DFT results

DD-RSH-CAM run on rhombohedral GaF₃, oxygen-on-fluorine substitution finished: ε(+1/0) − Ev = 5.23 eV, Ec − ε(+1/0) = 6.85 eV, ε(0/-1) − Ev = 8.14 eV, Ec − ε(0/-1) = 3.94 eV